Computed values

Q: What does PBEsol give for sodium vanadium telluride (Na3VTe4) in P-43m (constrained to the Ag3VTe4 lattice)?
A: The electron effective mass is 1.36 m₀.

Q: What does vdW-DF2 give for magnesium cadmium mercury telluride (Mg3Cd2HgTe6) in Cm (uniaxially strained by -3% along [100])?
A: The electron effective mass is 0.09 m₀.

Q: What does v2-sregTM give for NaAlSiSe4 in I-4 (constrained to the AgAlSiSe4 lattice)?
A: The electron effective mass is 0.72 m₀.

Task: estimate the r²SCAN result for Ba2Zn2PSbO in Cm.
Answer: electron effective mass 0.27 m₀

Task: estimate the HISS result for C6H4N2O4 in P21/c (at 4.5 GPa).
Answer: electron effective mass 1.80 m₀

Q: What does r²SCAN+D3(BJ) give for BiSe2 (bismuth diselenide) in C2/m (remark: doubtful)?
A: The electron effective mass is 0.23 m₀.

Q: What does PBEsol give for a two-dimensional crystal of InSiTe3 (under an in-plane biaxial strain of +1.5%)?
A: The electron effective mass is 0.31 m₀.

Task: estimate the r²SCAN+D3(BJ) result for Mg2Al2Se5 in P-3m1 (at 3 GPa).
Answer: electron effective mass 0.39 m₀

Task: estimate the PBEsol result for Al2GeSe in I-42d (-2.4% biaxial strain in the (001) plane, other dimensions held).
Answer: electron effective mass 0.31 m₀

Q: What does HSE06 give for KRuAlH6 in P312?
A: The electron effective mass is 0.87 m₀.

Task: estimate the PBEsol result for Li3SbO4 (lithium orthoantimonate) in C2/m.
Answer: electron effective mass 0.44 m₀

Task: estimate the PBEsol result for magnesium mercury beryllium telluride (MgHg2Be2Te5) in R3m (at 2 GPa).
Answer: electron effective mass 0.09 m₀

Task: estimate the PBEsol result for Ca2Al2O5 (dicalcium aluminate) in Immm (constrained to the Sr2Al2O5 lattice).
Answer: electron effective mass 0.48 m₀

Task: estimate the OFR2 result for In5Br4I in C2/m (remark: doubtful).
Answer: electron effective mass 0.29 m₀

Q: What does PBEsol give for yttrium indium aluminum nitride (YIn2AlN4) in P4/mmm (remark: doubtful: the gap is so narrow that the bands may be inverted)?
A: The electron effective mass is 0.06 m₀.

Q: What does r²SCAN+D3(BJ) give for AsFBr2 in Cm (remark: doubtful)?
A: The electron effective mass is 1.00 m₀.